## low-cristobalite SiO2(101) surface with 4.9 F per 100 Å², etch step (*O)3SiF + CH3F(g) → (*O)2SiF2 + *OCH3 (CH3F breaking the Si-O back bond), 1.63 nm² cell
HSE06-D3(BJ)//r²SCAN+rVV10 with a ωB97M-V cluster correction results
remark: r2SCAN+rVV10 missed its lab check on barriers
activation barrier (from the adsorbed state): 2.85 eV
transition-state energy (relative to the separated reactants): 2.60 eV
reverse barrier: 2.38 eV
overall barrier (largest rise from any state to a later one): 2.85 eV

## silicon (100)-(2×1) with a single fluorine on each dimer atom, etch step (*O)2(*SiF)SiF + F(g) → (*O)(*SiF)SiF2 + *O• (F• breaking the Si-O back bond, from the Si side; O inserted in two of its back bonds), 1.18 nm² cell
r²SCAN+rVV10 results
remark: this method missed its lab check on barriers; a barrierless path may exist; its electronic state is in doubt; semilocal DFT tends to lower or remove radicals' barriers; the saddle covers only a later part of the step
activation barrier (from the start of the path): 0.07 eV
transition-state energy (relative to the separated reactants): -3.09 eV
overall barrier (largest rise from any state to a later one): 0.07 eV